Simulation summary

crystal; space group; case; theory; remark; result
amorphous Al2O3 with 7.2 OH per nm²; -; "C atom (in a molecule with no bond to the surface; bonded to 3 H and Hf; one of 2 alike) of intact adsorbed HfCp2Me2, coverage 0.90 per nm²"; HSE06 ΔSCF on r²SCAN+rVV10 geometries; "not checked against measurements; one small patch, and a learned potential made the glass; the surface is metastable, as it has a lower form"; core-level C 1s binding-energy shift (relative to C bonded to 3 H and Hf in gaseous HfCp2Me2) -0.62 eV
quartz (SiO2); P3_221; Hf_{Si}-O_{i} pair, charge +2, spin 1, about C1 symmetry, nucleus: Hf with 6 O at 1.89 to 2.62 Å, part of the defect, 3.44 Å from the atom with the most spin; HSE; -; "Voronoi spin population of the atom -0.001 electrons; Nd↑ − Nd↓ in the atom's PAW sphere -0.001 electrons"
AlOs; Pm-3m; I hopping between interstitial positions, at rest I takes a site of Al and pushes that atom out, at the highest saddle for diffusion in three dimensions, I next to 3 Os and 6 Al, host Os displaced off the lattice sites; r²SCAN; rough, from a coarse k-mesh; V_rel 36.7 Å^3
bare Mo(110); -; "Cl atom (bonded to W, and to 3 Mo of the surface; one of 2 alike) of intact adsorbed WCl5, coverage 0.89 per nm²"; r²SCAN on r²SCAN+rVV10 geometries; at best metastable, as a reacted form is lower; "initial-state Bader charge of Cl (no core hole) -0.62 e; Bader charge on Cl in the core-hole state, including the charge of the hole -0.10 e; number of electrons gained by the adsorbate on core-hole formation from Bader analysis, which overestimates the charge transfer 0.64"